TaFe2Al [#123]
functional: HSE06 hybrid DFT
shear modulus (Hill average): 161.4 GPa
Young's modulus (Hill average): 390.5 GPa
elastic constant C11: 456.3 GPa
elastic constant C12: 128.6 GPa
elastic constant C13: 102.1 GPa
elastic constant C33: 440.4 GPa

AgSc2AsSe2 [#119]
functional: r2SCAN meta-GGA
mean electron mass: 1.15 m_e

La4TaAs2Te [P2/m]
functional: DFT (PBEsol)
remark: without LO-TO splitting
top optical phonon: 177 cm-1

La4Ni6Rh2SiGe7 [I-42m]
functional: SevenNet-0 (machine-learned potential)
shear modulus (Hill average): 32.52 GPa
Young's modulus (Hill average): 89.31 GPa
elastic constant C11: 149.2 GPa
elastic constant C12: 91.72 GPa
elastic constant C13: 104.7 GPa
elastic constant C33: 160.0 GPa